Simulation summary

Formula	Symmetry	experiment	Functional	Computed band-gap energy [eV]
lithium iodide	P6₃/mmc	LiI (rock salt, Fm-3m): band gap 6.1 eV (mostly low-temperature values)	RS-DDH	5.95